{"formula": "F-43m CuBr(111)B on R-3c Al2O3(0001), fit 2", "xc": "r²SCAN+rVV10", "W_sep [J m-2]": 0.680, "shortest interfacial contact distance [Å]": 1.96, "interface dipole potential [eV]": 0.484}
{"formula": "P4/mmm PdHg(110) on P4mm PbTiO3(100)", "xc": "r²SCAN+rVV10", "remark": "this method failed a lab check: work of separation", "W_sep [J m-2]": 0.919}
{"formula": "RuB₂(100) on top of PbF₂(111)", "xc": "r²SCAN+rVV10", "remark": "this method failed a lab check: work of separation", "W_sep [J m-2]": 0.985}
{"formula": "SrMg₂N₂(10-11) on top of hexagonal CdSe(10-10), coincidence cell 2", "xc": "r²SCAN+rVV10", "W_sep [J m-2]": 0.779, "shortest interfacial contact distance [Å]": 2.24, "interface dipole potential [eV]": -2.07}
{"formula": "MgS(100) on top of CuGaS₂(110)", "xc": "r²SCAN+rVV10", "W_sep [J m-2]": 0.613, "shortest interfacial contact distance [Å]": 2.42, "interface dipole potential [eV]": -1.34}
{"formula": "SrTl(110) on top of SrNb₂O₆(010)", "xc": "r²SCAN+rVV10", "remark": "this method failed a lab check: work of separation", "W_sep [J m-2]": 1.17}
{"formula": "W₅Si₃(100) on top of CdP₂(010)", "xc": "r²SCAN+rVV10", "remark": "this method failed a lab check: work of separation", "W_sep [J m-2]": 2.08}
{"formula": "KErS₂(0001) on top of Pb₃O₄(110)", "xc": "r²SCAN+rVV10", "W_sep [J m-2]": 0.263, "shortest interfacial contact distance [Å]": 2.81, "interface dipole potential [eV]": -1.85}